r²SCAN+rVV10 run on free-standing slab model of the (011) surface of polar orthorhombic Pmn2_1 HfO2 containing 5 cation layers, indexed on a 3.4 × 5.1 × 3.8 Å cell, with 2 × (O replaced by NH) on each face per 43 Å² cell (remark: not checked against measurements; it may have no barrier to the lower form; only metastable) finished: mean bond length of O bound to 3 cations (at the polarization's negative face) = 2.13 Å, mean Bader charge of O bound to 3 cations (at the polarization's negative face) = -1.32 e, mean bond length of O bound to 4 cations (at the polarization's negative face) = 2.16 Å, mean Bader charge of O bound to 4 cations (at the polarization's negative face) = -1.33 e
r²SCAN+rVV10 run on unsupported orthorhombic TiO2(110) film (α-PbO2 type, Pbcn, 4 cation layers), indexed on a 4.5 × 5.5 × 4.9 Å cell, with 2 H2O taken up on each face per 35 Å² cell (remark: not checked against measurements) finished: mean bond length of O bound to 3 cations (at the surface) = 1.97 Å, mean Bader charge of O bound to 3 cations (at the surface) = -1.18 e, mean bond length of OH bound to 1 cation (at the surface) = 1.84 Å, mean Bader charge of OH bound to 1 cation (at the surface) = -0.53 e, mean bond length of OH bound to 2 cations (at the surface) = 2.04 Å, mean Bader charge of OH bound to 2 cations (at the surface) = -0.62 e
r²SCAN+rVV10 run on isolated slab with 6 metal-atom layers built from bulk ferroelectric Pca21 ZrO2 in the (001) orientation, polar axis c, at +1.5% biaxial strain, bare, faces named by its polarization as cut (remark: not checked against measurements; the film left that phase as it relaxed, and what it became depends on the search) finished: mean bond length of O bound to 3 cations (at the polarization's positive face) = 2.06 Å, mean Bader charge of O bound to 3 cations (at the polarization's positive face) = -1.29 e